Computed values

r²SCAN ΔSCF on r²SCAN+rVV10 geometries predicts that a C atom (bonded to 2 H, N and C; C-N 1.49 Å, C-C 1.52 Å; one of 2 alike) of intact adsorbed SiH2(NEt2)2 on (2×2)-O_hcp/Ru(0001) at θ_O = 0.25 (adsorbed at a surface density of 0.57 × 10¹⁴ per cm²) (remark: its lab check passed, but had no case like this; partly dissociated, with a bond stretched by over 18%; at best metastable, as a reacted form is lower; a bond of the surface opens) has a core-level C 1s binding energy (from the Fermi level, calibrated to one measured line) of 285.80 eV.
r²SCAN+rVV10 gives an isolated slab of 6 cation layers cleaved from bulk rutile TiO2 (P42/mnm) along the (110) plane (2×1 cell, bare, 1 Y_Ti + 1 H_i per 38 Å² cell, dopants in the middle layers) (remark: not checked against measurements) a mean change on doping in the bond vectors of cation layer 1 (counted from the surface, mean of both faces) of 0.01 Å, a mean change on doping in the bond vectors of cation layer 2 (counted from the surface, mean of both faces) of 0.05 Å and a mean change on doping in the bond vectors of cation layer 3 (counted from the surface, mean of both faces) of 0.15 Å.
r²SCAN with HSE06 band edges predicts that S_O in rhombohedral BaTiO3 (chemical potentials referenced to the elemental phases) (remark: not checked against measurements) has a formation energy with Fermi level in mid gap of 4.26 eV and a most stable charge with Fermi level in mid gap of 0.00 e.
LAK on r²SCAN geometries predicts that a Ga atom (bonded to 4 O; 3.07 Å from the defect) at an O vacancy with one H 2.0 Å away (charge -1; as H on metal; the missing O was bonded to 3 In; the metals nearest to the vacant site are In at 1.7 Å, In at 1.7 Å, In at 2.2 Å, Ga at 3.6 Å and Ga at 3.6 Å) in amorphous phase of In-Ga-Zn-O with 3:1:2 cation stoichiometry (remark: such values missed their lab check; a learned potential made the glass; metals trap two of the electrons, and in HSE06 such forms are almost never as stable as charge +1) has a quadrupole coupling C_Q of ⁷¹Ga of -12.2 MHz.
HSE06 on r²SCAN geometries gives a Zn atom (bonded to 4 O; 3.94 Å from the defect) at an O vacancy holding one H (charge +1; as H on metal; the missing O was bonded to 1 Ga and 3 Zn; nearest metals Ga at 1.7 Å, Zn at 2.0 Å, Zn at 2.3 Å, Zn at 2.4 Å and Zn at 3.4 Å) in a-GaZnO (Ga:Zn = 1:5) (remark: such values missed their lab check; a learned potential made the glass) a quadrupole coupling C_Q of ⁶⁷Zn of -20.0 MHz.
HSE06 on r²SCAN geometries predicts that a Zn atom (bonded to 4 O; 3.35 Å from the defect) at an O vacancy holding two H (charge 0; as two H on metals; the missing O was bonded to 4 Zn; nearest metals Zn at 1.7 Å, Zn at 2.0 Å, Zn at 2.5 Å, Zn at 3.1 Å and Zn at 3.4 Å) in a-InZnO (In:Zn = 1:3) (remark: such values missed their lab check; a learned potential made the glass; includes a lasting rearrangement of the glass) has a quadrupole coupling C_Q of ⁶⁷Zn of -19.8 MHz.
DD-PBE0 on HSE06 geometries gives Ca_Ga–Zn_Ga in wurtzite GaN [P6_3mc] (charge -1, spin 1/2, about Cs symmetry, nucleus: Ca with 4 N at 2.21 to 2.26 Å, part of the defect, 2.23 Å from the atom with the most spin) (remark: the isotropic part lacks core polarization) an isotropic ⁴³Ca hyperfine coupling a of -13.9 MHz and an axial ⁴³Ca hyperfine coupling b (A∥ = a + 2b) of -6.60 MHz.
r²SCAN + T-matrix and Boltzmann transport gives As_i in 4H-SiC (4H phase at 300 K, 1 × 10^20 cm^-3 of defects with charge +5, in the relaxation time approximation, ignoring scattering by free carriers) (remark: this method missed its lab check on dopants that give free carriers; the defect's scattering is probably a little low) a phonon frequency (below which 50% of the heat is carried) of 2.4 THz and a phonon mean free path (below which 50% of the heat is carried) of 1800 nm.
ωB97M-V//ωB97X-D3(BJ) gives Ga(CH3)3 + GeH4 → GaH(CH3)2 + GeH3CH3 (gas-phase ligand exchange) (remark: not checked against measurements) a reaction enthalpy at 298 K of 4.7 kJ/mol, a Gibbs energy of reaction at 100 °C and 1 bar of -0.4 kJ/mol, a Gibbs energy of reaction at 200 °C and 1 bar of -2.2 kJ/mol, a Gibbs energy of reaction at 300 °C and 1 bar of -4.1 kJ/mol and a Gibbs energy of reaction at 400 °C and 1 bar of -6.1 kJ/mol.
HSE06 on r²SCAN geometries predicts that BP (space group F-43m) doped with 6.7×10²⁰ cm⁻³ Sn occupying 1.56% of the B sublattice (periodic neutral impurities, r2SCAN lattice of the undoped host, spin-orbit coupling neglected) (remark: not checked against measurements) has a number of free electrons per dopant of 1 and a computed band gap of the undoped host of 1.963 eV.
LAK with a full core hole on r²SCAN geometries predicts that an O atom (neighbours In at 2.04 Å (which has 5 O), In at 2.05 Å (6 O), In at 2.16 Å (5 O)) in amorphous In-Ga oxide (In:Ga = 1:1) (defect-free, quenched sample 6, 1 eV broadening, energy scale calibrated to ZnO's measured peak) (remark: such values missed their lab check; a learned potential made the glass) has a peak energy of the O K-edge absorption (5th of 5 peaks) of 547.0 eV.
DFT-r2SCAN gives ZrO2 [P4_2/nmc] (tetragonal structure, uniaxial tension along [110], other stresses relaxed) (remark: past the first instability in r2SCAN) a volume change (at 50% tensile strain) of 54.9 %, a volume change (at 52.5% tensile strain) of 57.2 % and a volume change (at 55% tensile strain) of 55.5 %.
harmonic transition-state theory on RPBE//rev-vdW-DF2 gives decomposition of adsorbed Mo(PF3)6 to adsorbed Mo(PF3)5 and adsorbed PF3 on Mo(110) with 4.6 preadsorbed N atoms per nm² (supercell area of 1.75 nm²) (remark: the layer rearranges into a higher form than its reference, and a lower one may exist; the search may have missed a lower arrangement of the layer; only an estimate, as no saddle converged) a log10 of the reaction probability per collision from the gas (300 °C, if the layer doesn't block it) of -33.3.
r²SCAN+rVV10 gives the etch step I(g) → I (on the site's own Ge), with none of the surface's bonds parted (the first reaction of I• near the Ge-Ge back bond of (*Ge)3GeI) on Ge(111) capped by a monolayer of H, one on each topmost Ge (1.25 nm² supercell) (remark: this method missed its lab check on barriers; a barrierless path may exist; a lower path may exist; another bond may react more easily; its electronic state is in doubt; semilocal DFT tends to lower or remove radicals' barriers; the saddle may be that of another motion; without the halogen atom's spin-orbit coupling) a transition-state energy (relative to the separated reactants) of -0.14 eV.
DFT-r2SCAN gives the O-site Cl dopant in amorphous InGaZnO (In/Ga/Zn = 2/1/2) (on O site, pre-defect bond distances to Zn/In/In = 1.98/2.08/2.09 Å, E_C − E_F = 0, w.r.t. ½Cl2 and ½O2) (remark: a learned potential made the glass; not checked against measurements; one site in one model) a formation energy (charge +1) of 0.86 eV.
r²SCAN + T-matrix and Boltzmann transport predicts that Mo_Zn in zincite (ZnO) (1 × 10²⁰ cm⁻³ defects in the +3 charge state, 1 unpaired electron each, excluding scattering by free carriers) (remark: this method missed its lab check on dopants that give free carriers; the defect's scattering is probably a little low; leaves out scattering by the defect's spin or reorientation) has a mean phonon-defect scattering rate (1.5 THz) of 58 ns⁻¹, a mean phonon-defect scattering rate (2 THz) of 140 ns⁻¹, a mean phonon-defect scattering rate (3 THz) of 110 ns⁻¹ and a mean phonon-defect scattering rate (4 THz) of 100 ns⁻¹.
DFT-HSE06 gives C replacing O, plus added H, near the interface of an amorphous HfO2 layer on amorphous In3GaZn2O8 (d_int = 2.5 Å (in a-In3GaZn2O8, from interface #1)) (remark: one site in one model; not checked against measurements) a binding energy (positive if bound) relative to a free H atom (charge -1 before and after) of 4.18 eV.
DFT-r2SCAN gives an O atom (bonded to 3 Ga; 3.70 Å from the defect) at interstitial H (charge -1; as H on metal; nearest metals Ga at 1.5 Å, Ga at 2.6 Å, Ga at 2.6 Å, Ga at 2.7 Å and Ga at 3.4 Å) in amorphous-phase Ga2O3 (remark: not checked against measurements; a learned potential made the glass; usually not the lowest form at this charge; without the cell's charged background, about 0.2 eV higher per unit of positive charge; with the core hole its sign may differ) an initial-state O 1s binding-energy shift (relative to its element's mean in the defect-free film) of -0.02 eV and an initial-state O 1s binding-energy shift (relative to the same atom without the defect) of 0.01 eV.
PBEsol ΔSCF on r²SCAN+rVV10 geometries gives a surface O atom (bonded to 2 La, and to Al of the adsorbate; accepting an H bond from O; 0.4 Å below the adsorbate-free surface's top heavy atom) beside the adsorbed product of the step O-H* + O-AlMe2* → (O)2AlMe* + CH4 (earlier: AlMe3 monomer binds at O-H and loses Me as CH4) on hydroxylated hexagonal La2O3(0001) with a surface OH concentration of 10.0 × 10¹⁴ cm⁻² (adsorbed at a surface density of 0.83 × 10¹⁴ per cm²) (remark: its lab check passed, but had no case like this; one of several forms of this termination; the surface is metastable, as it has a lower form; the product may have lower forms; a little less sure, as it converged slowly) a core-level O 1s binding energy (from the vacuum level of the adsorbate-free surface, calibrated to one measured line) of 532.77 eV.
PBEsol on HSE06 geometries predicts that Au_Si–Ga_Si in diamond cubic Si (charge -1, spin 1/2, about Cs symmetry, nucleus: Si with 3 Si at 2.32 to 2.37 Å and 1 Au at 2.39 Å, with the most spin, mean of 2 alike) has a net spin on the atom (in its Voronoi cell) of 0.148 electrons.
DFT-r2SCAN predicts that an In atom inserted into amorphous Cu50Ta50 (starting positions at the largest voids, after relaxation, mean over sites) (remark: not checked against measurements; a learned potential made the glass) has a solution energy (against bulk In) of 0.83 eV and a solution energy at the easiest hop's saddle (against bulk In) of 1.94 eV.
rev-vdW-DF2 predicts that atomic H adsorbed on Si-terminated tetragonal MoSi2(112) precovered with 7.3 O per nm² (1.24 nm² cell) (remark: the surface itself rearranges; the layer rearranges into a lower form than its reference; may include a further rebuilding of the surface) has a net Bader charge on the adsorbate of -0.45 e and a highest harmonic wavenumber of the adsorbate of 1523 cm-1.
transition-state theory with Eckart tunneling on ωB97M-V//ωB97X-D3(BJ) gives RuOF4 + Al(CH3)2Cl → RuOClF3 + Al(CH3)2F (gas-phase ligand exchange) (remark: not checked against measurements; overstated, as the saddle lies below the reactants) a log10 of the rate constant in cm³ molecule⁻¹ s⁻¹ (100 °C, high-pressure limit) of -10.2, a log10 of the rate constant in cm³ molecule⁻¹ s⁻¹ (200 °C, high-pressure limit) of -11.1, a log10 of the rate constant in cm³ molecule⁻¹ s⁻¹ (300 °C, high-pressure limit) of -11.7 and a log10 of the rate constant in cm³ molecule⁻¹ s⁻¹ (400 °C, high-pressure limit) of -12.1.
r²SCAN+rVV10 predicts that the reaction In-O + H2 → In-H + H-O of one molecule with one In-O bond in vitreous In2O3 (search over bonds of this kind, lowest result) (remark: this method missed its lab check on reaction energies; a learned potential made the glass; the search is unsure in glasses with a metal; reducing the cations instead may be far more favourable; the attacked bond doesn't fully break) has a reaction energy (from the free gas and the empty glass, negative if favourable) of -0.44 eV.